First-principles data

According to HSE06+D3(BJ), a Mo vacancy near the interface of a-SiO2 on single-layer MoS2 (3.1 Å into monolayer MoS2 from interface 2, site bonded to 6 S) (remark: one site in one model; shallow levels aren't counted; includes a wider rearrangement of the stack; the carrier is trapped on other atoms nearby) has a q_stable at EF = EV(monolayer MoS2) of 1 e and a net charge of the most stable defect state when the Fermi level is aligned with the CBM of the MoS2 monolayer of -2 e. At the HSE06 level, a single H trapped at an O vacancy in amorphous In–Hf–O with an In:Hf cation ratio of 5:1 (remark: a learned potential made the glass; not checked against measurements; the RPA puts such levels lower in energy; leaves out sites that trap nothing; some of its traps are shallow in r2SCAN, and may ionise in a larger cell) shows a σ of ε(+1/-1) over sites of 0.24 eV and a standard deviation among sites of the charge-state transition level (+1/-1), after any energetically downhill hop in either charge state of 0.38 eV. According to LDA on r2SCAN+rVV10 geometries, a capacitor stack at 0 V (film: wurtzite Al0.86B0.14N (0001), both electrodes: Ru (0001)) (8 cation layers thick, ordered alloy with zigzag minority-cation chains, hcp Ru strained to match the film, single domain) (remark: the same calculation in r2SCAN+rVV10 missed its lab check; an interface reacted; includes any change in the interface's bonding) has a ΔΦB for electrons (P away from electrode − P toward electrode) of -0.61 eV. According to r2SCAN, N on O's site in monoclinic ZrO2 in P21/c (on the O site with 3 Zr neighbours at a mean 2.09 Å, net spin 0 μB at charge +5 and 1 μB at charge +4) (remark: it has rearranged away from the named sites; a lower electronic state was found; such values missed their lab check) has a luminescence band width at 0 K for capture of an electron by the defect with charge +5 of 0.59 eV. According to optB88-vdW//rev-vdW-DF2, the reaction CNH2* → NH2* + C* on Co/Si-terminated CoSi2(110) (remark: not checked against measurements) has a reaction energy for separately adsorbed reactants and products of -0.34 eV. At the HISS level, Sn at the Si position neighboring Al at the Si position (Sn_Si–Al_Si) in alpha-quartz silica (total magnetic moment 0 μB for q = -1 and 1 μB for q = -2) (remark: the same atoms are lower as another defect; the pair isn't bound at some charges; such values missed their lab check) shows a vertical electron photoionization energy of the defect in charge state -2 of 2.93 eV and an Eem for hole capture at q = -2 (vertical, if radiative) of 6.04 eV. According to DD-PBE0 on HSE06 geometries, an interstitial F atom neighboring Nb at the Hf position (F_i–Nb_Hf) in monoclinic hafnium oxide (charge -1, spin 1/2, about C1 symmetry, nucleus: Hf with 7 O at 2.05 to 2.26 Å, 3.42 Å from the atom with the most spin) has an integrated spin magnetization in the atom's Voronoi volume of 0.006 electrons. At the RPBE level, Ge at the coincidence interface of Rh(111) with Ti-terminated TiN(111) (one solute atom per 1.00 nm², matched at 16:13 surface cells, rotated by 13.9°, TiN strained by -0.4% and -0.4%) (remark: not checked against measurements; an idealized interface, with no sites tried inside the TiN) shows a solute binding energy at the most stable site relative to a substitutional site in bulk Rh, negative if bound of -0.10 eV. At the PBEsol level, the 8-formula-unit SrTiO3 perovskite supercell with 2 Pb substituted for Sr (one SQS cell, fully relaxed to zero stress, Pm symmetry, pseudocubic axes with a ≤ b ≤ c, single domain at 0 K, constant strain) (remark: the same calculation in r2SCAN+rVV10 missed its lab check; a very soft mode makes the permittivity uncertain along one axis; the cell is polar, so this may be a frozen ferroelectric's response; its symmetry isn't settled; omits the quantum motion that keeps real SrTiO3 non-polar) shows a lowest principal static dielectric constant of 74.9, a middle principal value of the diagonalised static permittivity tensor of 162 and a static relative permittivity εr (maximum principal value) of 1580. According to PBEsol on HSE06 geometries, an interstitial Mn atom (Mn_i) in Ge (germanium) (at the measured lattice, charge +1, spin 2, about C3v symmetry, nucleus: Ge with 4 Ge at 2.44 to 2.45 Å, 6.32 Å from the atom with the most spin, mean of 6 alike) has an integrated spin magnetization in the atom's Voronoi volume of -0.002 electrons. According to r2SCAN with HSE06 band edges, As at the Al position (As_Al) in ordered Ga0.75Al0.25P in P-43m, cubic (ordered phase of the alloy) has a (2+/+) level relative to the valence band maximum of 0.82 eV, a (2+/+) level's depth below the conduction band minimum of 1.47 eV, a (+/0) level relative to the valence band maximum of 1.31 eV and a (+/0) level's depth below the conduction band minimum of 0.98 eV. According to ωB97X-D3(BJ), the gas-phase reaction Hf(CH3O)(MeCp)2(CH3) + cyclo[OSiH2OSiH2OSiH2] → Hf(OSiH2OSiH2OSiH2(cyclo[C(CH3)CHCHCHCH]))(CH3O)(MeCp)(CH3) (second reactant: a molecular model of a siloxane ring of three Si; surface modeled: silica) has a bond length r(Hf–C) (reactant 1, reacting bond) of 2.50 angstrom, a Mayer bond order of the first reactant's reacting hafnium–carbon bond of 1.63, a q(Hf) (Hirshfeld, reactant 1) of 0.56 e, a Si–O bond length (reacting bond, second reactant) of 1.64 angstrom, a Si–O Mayer bond order in the second reactant (reacting bond) of 1.11 and a q_Hirshfeld(Si) at the reaction site in reactant 2 of 0.51 e. According to PBE0-D3(BJ)//ωB97X-D3(BJ), the gas-phase oxidative addition Ru(tmm)(CO)2 + H2S → RuH(tmm)(SH)(CO)2 (tmm: trimethylenemethane) (remark: the same calculation in ωB97M-V missed its lab check on activation energies) has an activation enthalpy at 298 K relative to the separated reactants on the triplet surface of 102.9 kJ/mol. According to r2SCAN, an extra Ga atom in amorphous SiOₓ with x = 1.75 (total cell charge 0, mean over cells of the lowest-energy site) (remark: not checked against measurements; the glass is a bond-switching model) has a formation energy in the Ga-rich limit (bulk Ga reference) of 2.22 eV and a solution energy referenced to the isolated Ga atom of -0.62 eV. At the rev-vdW-DF2 level, subsurface interstitial F under the N-terminated ε-TaN(10-11) surface (least strongly bound atom of the F adlayer (4.8 nm⁻², 4 per cell), lowest-energy site at a depth of up to 2.15 Å, other adatoms remaining on the surface) (remark: metastable, as a structure with a displaced host atom lies lower) shows a height of F relative to the top atomic plane of the clean surface of -2.10 angstrom, a nearest F–Ta separation of 2.07 angstrom, a nearest F–N separation of 2.33 angstrom, a shortest distance from this fluorine atom to another fluorine atom of the layer of 4.15 angstrom and an atoms-in-molecules (AIM) charge of fluorine of -0.75 e. According to r2SCAN+rVV10, the reaction C2H2(g) → C2H2* (addition to dangling bonds; one C atom bonds to each site) at two top atoms that face each other across a trough (bare Ge and bare Ge) on otherwise H-terminated Si(110) (in-plane supercell area 1.25 nm²) has a distance between C and Ge at the transition state, the shorter of two bonds the reaction forms of 2.66 angstrom, a distance between C and Ge at the transition state, the longer of two bonds the reaction forms of 4.55 angstrom and a lower bound on the imaginary vibrational wavenumber of the transition state of 193 cm^-1.